PET-MAD-S 1.6+D3(BJ) (machine-learned potential) predicts that francium scandium silver chloride (Fr2ScAgCl6) (space group Fm-3m) has a min. optical phonon freq. at Γ (imag. as negative) of 42.99 cm-1.